Q: What does HSE06 give for a Si vacancy with added 2 H near the interface of Si3N4 on Si(001) (3.8 angstroms inside the silicon from interface 1) (remark: one site in one model)?
A: The spin-only total magnetic moment of the supercell, charge state +1 is 1 μB and the Hirshfeld spin on the main spin-bearing atom, Si, q = +1 is 0.50 μB.

Task: estimate the rev-vdW-DF2 on r2SCAN+rVV10 geometries result for one Ar atom on free-standing monolayer h-BN with a single N vacancy (the relaxed defect's two sides differ, and one is called the upper, in its physisorption well on the upper side).
Answer: net magnetic moment 1 μB

Task: estimate the HSE06 result for Zr on N's site in free-standing monolayer ZrNCl (β) (remark: the same atoms are lower as another defect; such sites, shapes and spins missed their lab check).
Answer: μ_spin, net, at charge +2 1 μB, μ_spin, net, at charge +1 0.0 μB, μ_spin, net, at charge -1 0.0 μB and μ_spin, net, at charge -2 1 μB

Task: estimate the HSE06 result for H_i near the a-HfO₂/a-InGa₃Zn₂O₈ interface (1.4 Å from interface 1 in a-InGa₃Zn₂O₈, bonded to 1 O for q = +1 and to 1 In + 1 Zn for q = -1) (remark: one site in one model).
Answer: spin-only total magnetic moment of the supercell, charge state -1 0.00 μB, d_min of the H atom (bond to Zn, q = -1) 1.767 Å and IAO charge of the H atom, charge state -1 -0.35 e